Simulation summary

harmonic transition-state theory on rev-vdW-DF2 gives the reaction Al(Me-amd)I2* → Al(Me-amd)I* + I* on Al/Co-terminated CoAl(110) (Me-amd: N,N'-dimethylacetamidinate) (remark: this method missed its lab check on barriers; a bond is so stretched that an adsorbate may be little more than its pieces) a log10 of the backward rate constant in site⁻¹ s⁻¹ at 300 °C and unit coverages of 8.5.

r²SCAN gives V_O + 2 H near the a-Al2O3/a-InGaZnO4 interface (distance from interface 1 into the amorphous InGaZnO4: 1.5 Å) (remark: one site in one model; shallow levels aren't counted; the passivant doesn't stay bonded at the defect; includes a wider rearrangement of the stack) an equilibrium charge state over the entire bandgap of amorphous InGaZnO4 of 4 e.

ωB97M-V//ωB97X-D3(BJ) gives dissociative electron ionisation of an isolated ZrF2(NH2) molecule giving neutral ZrF(NH2), F⁺ and 2 outgoing electrons (remark: not checked against measurements; a ground state's spin is unsure) a thermochemical threshold at 0 K of 24.47 eV.

r²SCAN predicts that oxygen vacancy near the a-HfO2/a-InGaZnO4 interface (d = 5.2 Å from interface 2 into a-InGaZnO4, first shell 1 Ga / 2 In) (remark: one site in one model; one charge is only metastable; includes a wider rearrangement of the stack; not converged with the cell's size; a lower structure may be missing; the same calculation in HSE06 missed its lab check) has a thermodynamic transition level ε(+2/+1) relative to the valence band maximum of amorphous InGaZnO4 of 2.61 eV.

r²SCAN predicts that an In atom (bonded to 6 O; to 5 O without the defect; 3.09 Å from the defect) at interstitial H (charge -1; as a hydroxyl; nearest metals Ga at 2.4 Å, In at 2.4 Å, Zn at 2.6 Å, In at 2.8 Å and In at 3.1 Å) in amorphous In-Ga-Zn oxide (In:Ga:Zn = 10:1:1) (remark: such values missed their lab check, which had only other elements; a learned potential made the glass; metals trap two of the electrons, and in HSE06 such forms are almost never as stable as charge +1; includes a lasting rearrangement of the glass) has a ¹¹⁵In C_Q of -174 MHz and a η (EFG) of 0.58.

r2SCAN+rVV10 gives wurtzite-type AlN with calcium substituted on 8.33% and hafnium on 8.33% of the cation sites ((0001) layer biaxially strained by +1%, one Al40Ca4Hf4N48 quasirandom cell, no configurational averaging) (remark: not checked against measurements) a clamped static relative permittivity perpendicular to the c axis of 8.88 and a static dielectric tensor component ε_33 at fixed strain of 11.25.

scalar-relativistic LDA predicts that an isolated C⁰–Hf⁰ atom pair (lowest state found, referenced to the free atoms) (remark: not checked against measurements) has a pair interaction energy at an interatomic distance of 0.2 Å of 6927.1 eV, a pair interaction energy at an interatomic distance of 0.25 Å of 4202.1 eV, a pair interaction energy at an interatomic distance of 0.3 Å of 2731.4 eV, a pair interaction energy at an interatomic distance of 0.35 Å of 1842.2 eV, a pair interaction energy at an interatomic distance of 0.4 Å of 1272.3 eV and a pair interaction energy at an interatomic distance of 0.45 Å of 900.1 eV.

ωB97M-V//r2SCAN+rVV10 gives the reaction N-H* + Hf(NEtMe)4 → N-Hf(NEtMe)3* + HNEtMe (Hf(NEtMe)4 = tetrakis(ethylmethylamido)hafnium) on AlN(0001) slab in which three of every four top aluminum atoms carry NH2 and the fourth carries NH3 (1.00 nm² of surface per supercell) (remark: not checked against measurements; the polar slab has an unscreened field) a ΔE_rxn (separated reactants → adsorbed products) of -0.36 eV, a reaction energy to the fully separated products, referenced to the separated reactants of 0.12 eV, a ΔE, separated reactants → separated products, annealed surface of -1.70 eV and an E_des of the gaseous product of 0.48 eV.